Q: What does rev-vdW-DF2 give for ordered W0.5Mo0.5Se2 in Amm2, orthorhombic?
A: The E − E(P-6m2 order, 0% unlike pairs) is -1.091 meV/atom.

Task: estimate the HSEsol+SOC result for K2AgAuS2 in P-6m2, hexagonal (P-6m2 order with 50% unlike pairs) (remark: doubtful: it includes the strain energy of another functional's geometry).
Answer: E − E(P-6m2 order, 0% unlike pairs) 1.593 meV/atom

Q: What does HSE06 give for Cs2AgAuS2 in Pmma, orthorhombic (remark: doubtful: it includes the strain energy of another functional's geometry)?
A: The E − E(P-6m2 order, 0% unlike pairs) is -0.544 meV/atom.

Task: estimate the r²SCAN result for Ba2Cu2BiAs in Pmmn, orthorhombic.
Answer: E − E(P-6m2 order, 0% unlike pairs) -18.78 meV/atom

Q: What does HSE06+D3 give for ordered W0.5Mo0.5S2 in Pmmn, orthorhombic?
A: The E − E(P-6m2 order, 0% unlike pairs) is -3.368 meV/atom.